First-principles data

| compound | space group | system | method | remark | result |
|---|---|---|---|---|---|
| monoclinic HfO2 | No. 14 | point defect Rh_i, net magnetization 1 μB (q = 0), 0 μB (q = -1) | HISS | one charge is never the lowest (negative U); a lower electronic state was found; one vibration describes it poorly; such values missed their lab check | mean number of phonons emitted (Huang–Rhys factor) on relaxing in charge state 0 from the charge -1 geometry 67; effective phonon frequency ħΩ for charge state 0 in the 0/-1 configuration coordinate diagram 17 meV; mean number of phonons emitted (Huang–Rhys factor) on relaxing in charge state -1 from the charge 0 geometry 95; effective phonon frequency ħΩ for charge state -1 in the 0/-1 configuration coordinate diagram 19 meV |
| alpha-quartz SiO2 | P3221 | interstitial N, net spin 0 μB at charge -1 and 1 μB at charge -2, in a metastable form at charge -1 | HISS | a lower electronic state was found; one charge is never the lowest (negative U); one vibration describes it poorly; such values missed their lab check | mean number of phonons emitted (Huang–Rhys factor) on relaxing in charge state -1 from the charge -2 geometry 120; effective phonon frequency ħΩ for charge state -1 in the -1/-2 configuration coordinate diagram 26 meV; effective phonon frequency ħΩ for charge state -2 in the -1/-2 configuration coordinate diagram 38 meV; emission linewidth at 0 K for hole capture by the -2 charge state 0.72 eV |